Calculated properties

Formula; Space group; Case; Theory; Result
LaCN₂F; P2₁/m; -; PBEsol; "mean electronic relative permittivity 4.410; long-wavelength refractive index (mean over directions) 2.100"
cobalt nickel germanide Co₂NiGe₂; R3m; pressure: 8 GPa; HSE12; calculated band gap 0.0 eV